WMoTe4, sheet
functional: DFT (PBE)
ionization potential: 4.75 eV